Calculated properties

La$_2$SnSi$_3$Sb$_2$ [Fmmm]
functional: DFT-PBEsol
remark: doubtful: the cell and its end members may not have kept one structure
ΔH$_{mix}$ relative to LaSn$_2$Sb (P4/mmm) and LaSi$_2$Sb (P4/mmm): 33.40 meV per atom

LaSnSiSb [Pmmm]
functional: RPA@r2SCAN
remark: doubtful: the cell and its end members may not have kept one structure
ΔH$_{mix}$ relative to LaSn$_2$Sb (P4/mmm) and LaSi$_2$Sb (P4/mmm): 13.01 meV per atom